Calculated properties

According to rev-vdW-DF2//r2SCAN+rVV10, the etch step (*Si)2SiF2 + H(g) → (*Si)SiHF2 + *Si• (H• breaking the Si-Si back bond; once the site has reacted with 1 F2) on Si(100)-(2×1), with one F on each dimer atom (1.18 nm² cell) (remark: not checked against measurements) has a ΔE_rxn (separated reactants → product) of -1.37 eV.
According to r²SCAN, an O atom (bonded to 3 Ga; 3.72 Å from the defect) at interstitial H (charge -1; as H on metal; nearest metals Ga at 1.5 Å, Ga at 2.9 Å, Ga at 2.9 Å, Ga at 3.0 Å and Ga at 3.0 Å) in Ga2O3 in the amorphous state (remark: such values missed their lab check; a learned potential made the glass; usually not the lowest form at this charge; includes a lasting rearrangement of the glass) has a C_Q(¹⁷O) of 4.76 MHz and an EFG asymmetry parameter η of 0.45.
According to PBE0-D3(BJ)//ωB97X-D3(BJ), the gas-phase dissociative ionization e⁻ + MgCp2 → MgCp + Cp⁺ + 2 e⁻ (remark: not checked against measurements) has a 0 K thermochemical threshold energy of 11.57 eV.
At the HSE06 on r2SCAN geometries level, an O atom (bonded to 3 In and 1 Zn; 2.78 Å from the defect) at an O vacancy holding one H (charge +1; as H on metal; the missing O was bonded to 3 In and 1 Zn; nearest metals In at 2.0 Å, In at 2.4 Å, In at 2.5 Å, Zn at 2.9 Å and In at 3.4 Å) in amorphous 5:1:3 indium-gallium-zinc oxide (remark: such values missed their lab check; a learned potential made the glass; the structure isn't a minimum in HSE06) shows a C_Q(¹⁷O) of 3.58 MHz.